Formula & System & Functional & Remark & Core-level Al 2p3/2 binding energy (from the vacuum level of the adsorbate-free surface, calibrated to one measured line) [eV] \\
\hline
AlN(0001) with 75% F coverage relative to the top-layer Al sites & surface Al atom (bonded to F and 3 N; 1.7 Å below the adsorbate-free surface's top heavy atom; one of 5 alike) beside intact adsorbed SiH2Cl2, at a coverage of 1.00/nm² & r2SCAN ΔSCF on r2SCAN+rVV10 geometries & its lab check passed, but had no case like this; the slab has an unscreened polarization field; the slab's own field lowers the top's lines by roughly 0.55 eV against the substrate's; its calibration, in a metal, may not carry over; at best metastable, as a reacted form is lower; a bond of the surface opens & 79.67 \\
a-Al$_{2}$O$_{3}$ (7.2 F/nm²) & surface Al atom (bonded to F and 3 O; 1.6 Å below the adsorbate-free surface's top heavy atom) beside intact adsorbed H2O2, at a coverage of 0.90/nm² & PBEsol ΔSCF on r2SCAN+rVV10 geometries & its lab check passed, but had no case like this; one small patch, and a learned potential made the glass; the surface is metastable, as it has a lower form; its calibration, in a metal, may not carry over; a bond of the surface opens & 80.82 \\